Simulation summary

crystal  symmetry  case  method  calculated widest gap in the density of states around E_F [eV]  calculated energy of the lowest unoccupied state relative to the highest occupied state [eV]
Y₂Sc₃AlN₆  C2, no. 5  -  DFT (PBEsol)  0.229  0.229
TiSnS₃Se  -  neutral V_Ti center in a sheet, cell size N_atoms = 36  HSE06 hybrid DFT  0.815  0.815
RbTlI₂  R3m, no. 160  Cd_Tl center, 1 of 7 replaced  r²SCAN+rVV10  1.672  0.598
BaYBSe₄  P2₁/m, no. 11  Sr_Ba center, 1 of 8 replaced  r2SCAN meta-GGA  1.724  1.724